Hf2Pt3Zn2 [C2/m]
functional: r2SCAN
n(Hf 5d) per atom summed over filled states: 3.1
band center ε_5d − EF of occupied Hf states: -3.58 eV
n(Pt 5d) per atom summed over filled states: 9.0
band center ε_5d − EF of occupied Pt states: -4.22 eV
n(Zn 3d) per atom summed over filled states: 10
band center ε_3d − EF of occupied Zn states: -7.81 eV

Ta5Ru6Cu [Immm]
functional: r2SCAN
n(Ta 5d) per atom summed over filled states: 3.7
band center ε_5d − EF of occupied Ta states: -3.91 eV
n(Ru 4d) per atom summed over filled states: 7.3
band center ε_4d − EF of occupied Ru states: -3.67 eV
n(Cu 3d) per atom summed over filled states: 9.7
band center ε_3d − EF of occupied Cu states: -2.81 eV

Mg2Co [I4/mcm, no. 140]
functional: r2SCAN
n(Co 3d) per atom summed over filled states: 8.1
band center ε_3d − EF of occupied Co states: -1.78 eV

Rb4TlO3 [Cc]
functional: r2SCAN+rVV10
n(Rb 4p) per atom summed over filled states: 5.9
occupied Rb 4p band centre relative to the VBM: -11.20 eV
n(Tl 6s) per atom summed over filled states: 1.2
occupied Tl 6s band centre relative to the VBM: -5.19 eV
n(Tl 6p) per atom summed over filled states: 1.1
occupied Tl 6p band centre relative to the VBM: -1.93 eV

C7H7NO6Zn [C2/c, no. 15]
functional: r2SCAN+rVV10
n(N 2p) per atom summed over filled states: 3.7
occupied N 2p band centre relative to the VBM: -4.24 eV
n(H 1s) per atom summed over filled states: 0.5
occupied H 1s band centre relative to the VBM: -6.34 eV
n(Zn 3d) per atom summed over filled states: 10
occupied Zn 3d band centre relative to the VBM: -3.73 eV

Sc4BiSbN [Cmcm]
functional: r2SCAN
n(Sc 3d) per atom summed over filled states: 1.8
band center ε_3d − EF of occupied Sc states: -2.48 eV
n(Bi 6s) per atom summed over filled states: 1.6
band center ε_6s − EF of occupied Bi states: -11.97 eV
n(Bi 6p) per atom summed over filled states: 4.0
band center ε_6p − EF of occupied Bi states: -3.45 eV

Li2PdIn [F-43m, no. 216]
functional: r2SCAN
n(Pd 4d) per atom summed over filled states: 9.5
band center ε_4d − EF of occupied Pd states: -2.96 eV
n(In 5s) per atom summed over filled states: 1.3
band center ε_5s − EF of occupied In states: -5.76 eV
n(In 5p) per atom summed over filled states: 2.5
band center ε_5p − EF of occupied In states: -2.20 eV

BaZnSbF [P4/nmm]
functional: r2SCAN
n(Ba 5p) per atom summed over filled states: 6.0
band center ε_5p − EF of occupied Ba states: -13.61 eV
n(Zn 3d) per atom summed over filled states: 10
band center ε_3d − EF of occupied Zn states: -7.45 eV
n(Sb 5s) per atom summed over filled states: 1.8
band center ε_5s − EF of occupied Sb states: -9.18 eV